Computed values

Q: What does r²SCAN give for La₃Zn₂ (I4/mmm)?
A: The magnetic moment on the zinc atom is -0.05 Bohr magnetons.

Q: What does r²SCAN give for CeIr₂B₂C (I4/mmm)?
A: The interband contribution to ε2 at 0.5 eV is 66, the interband contribution to ε2 at 0.75 eV is 44, the interband contribution to ε2 at 1 eV is 36, the interband contribution to ε2 at 1.25 eV is 34, the interband contribution to ε2 at 1.5 eV is 31 and the interband contribution to ε2 at 2 eV is 22.

Q: What does r²SCAN give for BaRhSn (P2₁3)?
A: The interband contribution to ε2 at 0.5 eV is 28, the interband contribution to ε2 at 0.75 eV is 12, the interband contribution to ε2 at 1 eV is 9.9, the interband contribution to ε2 at 1.25 eV is 15, the interband contribution to ε2 at 1.5 eV is 18 and the interband contribution to ε2 at 2 eV is 17.

Task: estimate the r²SCAN result for LiPuAsO (P4/nmm).
Answer: magnitude of the spin contribution to the plutonium magnetic moment in the presence of SOC 3.69 Bohr magnetons, magnitude of the spin contribution to the arsenic magnetic moment in the presence of SOC 0.15 Bohr magnetons and net spin moment with SOC 3.92 μB per formula unit